Simulation summary

Task: estimate the HSE06 result for a substitutional Ag atom in elemental silicon (Si) (charge +1, spin 1, about Cs symmetry, nucleus: Si with 4 Si at 2.35 to 2.36 Å, 3.75 Å from the atom with the most spin, mean of 2 alike) (remark: the ground state is unsure; the isotropic part lacks core polarization).
Answer: principal ²⁹Si hyperfine value (smallest in size) -6.90 MHz, principal ²⁹Si hyperfine value (middle in size) -7.15 MHz and principal ²⁹Si hyperfine value (largest in size) -14.4 MHz

Q: What does HSE06 give for a Cl–B defect pair (Cl_C–B_C) in 4H-carborundum (4H polytype, charge -1, spin 1/2, on the hexagonal site of C and the quasi-cubic site of C, about C1 symmetry, nucleus: Si with 3 C at 1.83 to 1.84 Å, 1 Cl at 2.45 Å and 3 Si at 2.64 to 2.65 Å, with the most spin) (remark: the isotropic part lacks core polarization)?
A: The principal ²⁹Si hyperfine value (smallest in size) is -91.9 MHz, the principal ²⁹Si hyperfine value (middle in size) is -91.9 MHz and the principal ²⁹Si hyperfine value (largest in size) is -226 MHz.